When Bi₂GeZr₆ (space group P-62m, no. 189) (P-62m order with 42% unlike pairs) is calculated with DFT-PBEsol, the formation energy is -0.46 eV/atom.
We ran optPBE-vdW on the magnesium cobalt copper oxide Mg₂CoCuO₆ (space group R3, no. 146) (remark: doubtful: it includes the strain energy of another functional's geometry) and found that its formation energy is -1.60 eV/atom.
We ran DFT-PBEsol on the Y-Pd-Cd compound Y₃PdCd₂ (space group P4/mmm, no. 123) and found that its formation energy is -0.54 eV/atom.
We ran PET-MAD-S 1.6 (machine-learned potential) on AsSY₃ (space group P2₁/m, no. 11) and found that its formation energy is -1.59 eV/atom.
We ran rVV10 on STaTe₃Zr (space group P3m1, no. 156) and found that its formation energy is -0.69 eV/atom.
When TaZn (space group P4/nmm) is calculated with PET-OMat-S (machine-learned potential), the formation energy is 0.17 eV/atom.
We ran DFT-r2SCAN on the Sr-Pt-Cu compound SrPtCu₄ (space group P-6m2, no. 187) and found that its formation energy is -0.26 eV/atom.
When La4CoBi2 (space group Cmmm) is calculated with DFT (LDA) (remark: doubtful: it includes the strain energy of another functional's geometry), the formation energy is -0.65 eV/atom.
When Hf6Bi2P (space group P-62m) is calculated with DFT (LDA) (remark: doubtful: it includes the strain energy of another functional's geometry), the formation energy is -0.51 eV/atom.
We ran DFT (LDA) on Ga2Ti2O7 (space group C2/m) (remark: doubtful: it includes the strain energy of another functional's geometry) and found that its formation energy is -2.76 eV/atom.
When PbZnSe2 (space group C2/m) is calculated with PET-MAD-S 1.6 (machine-learned potential), the formation energy is -0.54 eV/atom.
We ran DFT-PBEsol on the Cd-Pd-Ga-Sn compound Cd₃PdGa₃Sn₂ (space group P-62m, no. 189) and found that its formation energy is -0.09 eV/atom.
We ran DFT-HSE06 on the Mn-Fe-Pt-Ni compound MnFePt₆Ni (space group Fmm2, no. 42) (remark: doubtful: it includes the strain energy of another functional's geometry) and found that its formation energy is -0.46 eV/atom.
We ran DFT-HSE06 on the Sr-Mg-Hg compound SrMg₂Hg₂ (space group I4/mmm, no. 139) and found that its formation energy is -0.39 eV/atom.
We ran SG4 on V2Ta3Nb2C7 (space group R3m) (remark: doubtful: it includes the strain energy of another functional's geometry) and found that its formation energy is -0.59 eV/atom.
We ran DFT-HSE06 on the Ta-Nb-Pt compound TaNbPt (space group Fmmm, no. 69) and found that its formation energy is -0.53 eV/atom.
We ran DFT-r2SCAN on the barium palladium sulfide BaPdS₃ (space group P6₃/mmc, no. 194) and found that its formation energy is -1.12 eV/atom.
We ran RPA@r²SCAN on the niobium cobalt iridium silicide Nb₂CoIrSi₂ (space group P-4m2, no. 115) and found that its formation energy is -0.60 eV/atom.
We ran r²SCAN+D3(BJ) on Br₂NbSe (space group C2, no. 5) and found that its formation energy is -1.03 eV/atom.
We ran WC on GePb₅Sn₆ (space group P3m1, no. 156) (remark: doubtful: it includes the strain energy of another functional's geometry) and found that its formation energy is 0.20 eV/atom.
We ran DFT-PBEsol on GeHgLi₂S₂Se₂ (space group Fmm2, no. 42) and found that its formation energy is -0.70 eV/atom.
We ran MACE-MPA-0 (machine-learned potential) on Ta3NbW2Cu2 (space group Pmm2) and found that its formation energy is 0.03 eV/atom.
When S₇SnTeW₃ (space group P3m1, no. 156) is calculated with SCAN+rVV10, the formation energy is -0.52 eV/atom.
When the silver silicide Ag₇Si₂ (space group P-3m1, no. 164) is calculated with DFT-HSE06 (remark: doubtful: it includes the strain energy of another functional's geometry), the formation energy is 0.20 eV/atom.